Computed values

Q: What does r2SCAN give for RuSi (Pm-3m) (uniaxial tension along [100] superimposed on a constant hydrostatic pressure of 4 GPa, other stress components relaxed, stress and strain relative to the hydrostatic state)?
A: The strain enthalpy (at 1% tensile strain) is 1.8 meV/atom, the strain enthalpy (at 2.5% tensile strain) is 11.1 meV/atom, the strain enthalpy (at 5% tensile strain) is 42.2 meV/atom and the strain enthalpy (at 7.5% tensile strain) is 88.2 meV/atom.